Simulation summary

[v2-sregTM] lutetium vanadium fluoride LuVF6 in Fm-3m: net magnetization = 0.2 μB per atom
[DFT-HSE06] CrPt2In in P4/mmm: net magnetization = 0.0 μB per atom
[PBEsol+SOC] Ni-Cu compound Ni7Cu2 in P-62m: net magnetization = 0.4 μB per atom
[DFT-HSE06] PtCo4Ni3 in Pmm2, +1% biaxial strain in the (010) plane (remark: doubtful: the cells may be in different spin or electronic states, so their differences needn't come from the stated change): net magnetization = 1.3 μB per atom
[optPBE-vdW] Co-Pt-Ni-Cu compound CoPt4Ni2Cu in P4mm: net magnetization = 0.6 μB per atom
[PBEsol+SOC] U3Si2C2 in I4/mmm: net magnetization = 0.4 μB per atom
[DFT-r2SCAN] Nb-Co-Pt compound Nb3Co8Pt in P3m1, at 12 GPa: net magnetization = 1.0 μB per atom
[DFT (LDA)] Mg-Fe-Al compound Mg2Fe3Al in R-3m: net magnetization = 0.7 μB per atom
[DFT-PBEsol] Mn-Fe-Pt compound Mn4Fe4Pt in I4/mmm: net magnetization = 1.5 μB per atom
[DFT-PBEsol] iron indium germanide Fe6InGe in P4/mmm, +1.5% shear, axes [110] and [001]: net magnetization = 1.7 μB per atom
[DFT (LDA)] ReMoS3Se in P3m1, at 4 GPa: net magnetization = 0.0 μB per atom
[DFT (LDA)] rubidium nickel chloride Rb2NiCl5 in I4mm: net magnetization = 0.1 μB per atom